Ge2N2O (Imm2), [010] axis strained uniaxially by +1.5% | HSE06@PBE | computed band gap: 3.70 eV
TaNbC (tantalum niobium carbide) (P3m1) | PW91 | density of states at the Fermi level: 0.254 states/eV per atom